Simulation summary

With transition-state theory on optB88-vdW//r²SCAN+rVV10, we obtain for the reaction [C6H6N]* + Hf(OtBu)4 → OtBu* + [C6H6N]Hf(OtBu)3 (Hf(OtBu)4 = tetrakis(tert-butoxo)hafnium) at a full inhibitor layer of aniline (bound by aniline + OH* → C6H6N* + H2O; 4.2 per nm²), less one molecule per cell, on a-HfO2 with an OH site density of 6.7 sites/nm² (1.19 nm² surface unit cell, gas-phase pressure of 10 Pa) (remark: not checked against measurements; an unconfirmed saddle; crowded by its periodic images; one patch of a glass that a learned potential made; with estimated vibrations) a log10 of the first-order rate constant for reaction of the adsorbed species, in s⁻¹, at 250 °C of -7.0.
Calculations on the reaction [C2H3O2]* + Hf(NMe2)4 → NMe2* + [C2H3O2]Hf(NMe2)3 (Hf(NMe2)4 = tetrakis(dimethylamido)hafnium) at a full inhibitor layer of acetic acid (bound by AcOH + NH2* → C2H3O2* + NH3; 4.3 per nm²) on amorphous Si3N4 surface with 4.3 NH2 nm⁻² and 4.3 NH nm⁻² (1.16 nm² surface unit cell, gas-phase pressure of 10 Pa) with transition-state theory on optB88-vdW//r²SCAN+rVV10 (remark: not checked against measurements; an unconfirmed saddle; its edge-sharing tetrahedra may be unusually reactive; one patch of a glass that a learned potential made; the slab has a lower form; with estimated vibrations) yield a log10 of the first-order rate constant for reaction of the adsorbed species, in s⁻¹, at 250 °C of -8.4.
With transition-state theory on HSE06-D3(BJ)//r²SCAN+rVV10, we obtain for the reaction O-H* + Ru(PhEt)(Et-chd) → O-Ru(Et-chd)(PhEt·H)* (Ru(PhEt)(Et-chd) = (1-ethyl-1,4-cyclohexadiene)(ethylbenzene)ruthenium) on m-ZrO2(-111) hydroxylated with 4.5 bridging OH nm⁻² (1.33 nm² surface unit cell, gas-phase pressure of 10 Pa) (remark: r2SCAN+rVV10 missed its lab check on sticking probabilities; a higher saddle may lie on the way; a lower path may exist; with estimated vibrations) a log10 of the first-order rate constant for reaction of the adsorbed species, in s⁻¹, at 250 °C of -8.9.
With transition-state theory on rev-vdW-DF2//r²SCAN+rVV10, we obtain for the reaction Ru(tmm)(CO)3 → Ru(tmm)(CO)2* + CO* (Ru(tmm)(CO)3 = tricarbonyl(trimethylenemethane)ruthenium) at a full inhibitor layer of benzotriazole (bound by benzotriazole → C6H4N3* + ½ H2; 4.7 per nm²), less one molecule per cell, on pristine Cu(111) (1.48 nm² surface unit cell, gas-phase pressure of 10 Pa) (remark: not checked against measurements; the inhibitors move aside, over an unknown barrier; with estimated vibrations) a log10 of the first-order rate constant for reaction of the adsorbed species, in s⁻¹, at 250 °C of -9.3.
Calculations on the reaction HfCp(OMe)3 → Hf(C5H5)(OMe)2* + OMe* (with one of the surface's OH pulled off it and onto the Hf, so that the unit has no bond to the surface; HfCp(OMe)3 = (cyclopentadienyl)trimethoxohafnium) on Cu2O(100) with 5.6×10¹⁴ cm⁻² bridging OH (copper native oxide model) (1.43 nm² surface unit cell, gas-phase pressure of 10 Pa) with transition-state theory on HSE06-D3(BJ)//r²SCAN+rVV10 (remark: r2SCAN+rVV10 missed its lab check on sticking probabilities; with estimated vibrations) yield a log10 of the first-order rate constant for reaction of the adsorbed species, in s⁻¹, at 250 °C of 8.2.
Calculations on the reaction Al(iBu)3 → AlC8H18* + C4H9* (Al(iBu)3 = triisobutylaluminium) on a-SiO2 with an OH site density of 4.1 sites/nm² (1.45 nm² surface unit cell, gas-phase pressure of 10 Pa) with transition-state theory on optB88-vdW//r²SCAN+rVV10 (remark: r2SCAN+rVV10 missed its lab check on sticking probabilities; one patch of a glass that a learned potential made; the slab has a lower form; with estimated vibrations) yield a log10 of the first-order rate constant for reaction of the adsorbed species, in s⁻¹, at 250 °C of 0.3.
Calculations on the reaction O-H* + Mo(MeCp)(CO)2(NO) → O-Mo(CO)2(NO)* + MeCpH (Mo(MeCp)(CO)2(NO) = dicarbonyl(methylcyclopentadienyl)(nitrosyl)molybdenum) at a full inhibitor layer of acetic acid (bound by AcOH + OH* → C2H3O2* + H2O; 5.4 per nm²) on a-Al2O3 with an OH site density of 7.2 sites/nm² (1.11 nm² surface unit cell, gas-phase pressure of 10 Pa) with transition-state theory on ωB97M-V//r²SCAN+rVV10 (remark: not checked against measurements; one patch of a glass that a learned potential made; the reference layer relaxed to a lower form; the slab has a lower form; with estimated vibrations) yield a log10 of the first-order rate constant for reaction of the adsorbed species, in s⁻¹, at 250 °C of -20.8.
With transition-state theory on rev-vdW-DF2//r²SCAN+rVV10, we obtain for the reaction HBpin → B(pin)* + H* (HBpin = pinacolborane) on TiN (100), bare (1.16 nm² surface unit cell, gas-phase pressure of 10 Pa) (remark: this method missed its lab check on sticking probabilities; with estimated vibrations) a log10 of the first-order rate constant for reaction of the adsorbed species, in s⁻¹, at 250 °C of 2.1.
Calculations on the reaction O-H* + HfCp(OMe)3 → O-Hf(OMe)3* + CpH (HfCp(OMe)3 = (cyclopentadienyl)trimethoxohafnium) on native cobalt oxide, modelled as wurtzite CoO(0001) with 5.7 bridging OH/nm² (1.40 nm² surface unit cell, gas-phase pressure of 10 Pa) with transition-state theory on HSE06-D3(BJ)//r²SCAN+rVV10 (remark: r2SCAN+rVV10 missed its lab check on sticking probabilities; includes a rearrangement of the surface; other bonds change too; with estimated vibrations) yield a log10 of the first-order rate constant for reaction of the adsorbed species, in s⁻¹, at 250 °C of 10.0.
With transition-state theory on optB88-vdW//r²SCAN+rVV10, we obtain for the reaction [C7H5O]* + Hf(NMe2)4 → NMe2* + [C7H5O]Hf(NMe2)3* (Hf(NMe2)4 = tetrakis(dimethylamido)hafnium) at a full inhibitor layer of benzaldehyde (bound by benzaldehyde → C7H5O* + ½ H2; 2.5 per nm²) on bare Ru(0001) (1.57 nm² cell, gas at 10 Pa) (remark: not checked against measurements; from a constrained structure, not a true saddle; with estimated vibrations) a log10 of the first-order rate constant for reaction of the adsorbed species, in s⁻¹, at 250 °C of -13.0.
Calculations on the reaction O-H* + MoO2Cl2 → O-MoO2Cl* + HCl at a full inhibitor layer of butanethiol (bound by BuSH + OH* → C4H9S* + H2O; 4.1 per nm²), less one molecule per cell, on amorphous WO3, OH coverage 4.1 nm⁻² (native WOx model) (1.46 nm² surface unit cell, gas-phase pressure of 10 Pa) with transition-state theory on rev-vdW-DF2//r²SCAN+rVV10 (remark: not checked against measurements; one patch of a glass that a learned potential made; with estimated vibrations) yield a log10 of the first-order rate constant for reaction of the adsorbed species, in s⁻¹, at 400 °C of 4.4.
Calculations on the reaction N-H* + MoCp2H2 → N-MoH(C5H5)2* + H2 (MoCp2H2 = bis(cyclopentadienyl)dihydridomolybdenum) on AlN(0001) with θ(NH2) = 0.75 and θ(NH3) = 0.25 per top-layer Al atom (1.00 nm² surface unit cell, gas-phase pressure of 10 Pa) with transition-state theory on rev-vdW-DF2//r²SCAN+rVV10 (remark: this method missed its lab check on sticking probabilities; a higher saddle may lie on the way; an upper limit; the polar slab has an unscreened field; with estimated vibrations) yield a log10 of the first-order rate constant for reaction of the adsorbed species, in s⁻¹, at 250 °C of -20.8.
With transition-state theory on rev-vdW-DF2//r²SCAN+rVV10, we obtain for the reaction aniline → aniline* (which only swaps a proton with the surface) on a-TiO2 with an OH site density of 4.1 sites/nm² (1.46 nm² surface unit cell, gas-phase pressure of 10 Pa) (remark: this method missed its lab check on sticking probabilities; one patch of a glass that a learned potential made; the saddle may be that of another motion; the step only swaps a proton, and leaves the molecule whole; with estimated vibrations) a log10 of the first-order rate constant for reaction of the adsorbed species, in s⁻¹, at 250 °C of 2.3.
Calculations on the reaction Ta(NMe2)5 → Ta(NMe2)4* + NMe2* (Ta(NMe2)5 = pentakis(dimethylamido)tantalum) on pristine Mo(110) (1.12 nm² surface unit cell, gas-phase pressure of 10 Pa) with transition-state theory on optB88-vdW//r²SCAN+rVV10 (remark: r2SCAN+rVV10 missed its lab check on sticking probabilities; the adsorbed molecule has a nearly broken bond; the saddle covers only part of the step; with estimated vibrations) yield a log10 of the first-order rate constant for reaction of the adsorbed species, in s⁻¹, at 250 °C of 4.8.
Calculations on the reaction Mo(NtBu)2(NMe2)2 → Mo(NtBu)(NMe2)2* + NtBu* (Mo(NtBu)2(NMe2)2 = bis(tert-butylimido)bis(dimethylamido)molybdenum) at a full inhibitor layer of butylphosphonic acid (bound by BuPO3H2 → PC4H10O3* + ½ H2; 5.4 per nm²) on pristine W(110) (1.48 nm² surface unit cell, gas-phase pressure of 10 Pa) with transition-state theory on rev-vdW-DF2//r²SCAN+rVV10 (remark: not checked against measurements; a structure isn't fully relaxed; a surface atom is drawn up, over an unknown barrier; from a constrained structure, not a true saddle; its electronic state is in doubt; the inhibitors move aside, over an unknown barrier; the top may be a constrained point on the way into the layer; with estimated vibrations) yield a log10 of the first-order rate constant for reaction of the adsorbed species, in s⁻¹, at 250 °C of -96.8.
Calculations on the reaction O-[C6H11]* + MoO2Cl2 → O-MoO2Cl* + [C6H11]Cl at a full inhibitor layer of 3-hexyne (bound by hexyne + H* → C6H11*; 2.7 per nm²), less one molecule per cell, on model native oxide of Mo: a-MoO3, 4.1 OH nm⁻² (1.46 nm² surface unit cell, gas-phase pressure of 10 Pa) with transition-state theory on rev-vdW-DF2//r²SCAN+rVV10 (remark: not checked against measurements; an unconfirmed saddle; one patch of a glass that a learned potential made; with estimated vibrations) yield a log10 of the first-order rate constant for reaction of the adsorbed species, in s⁻¹, at 400 °C of -2.6.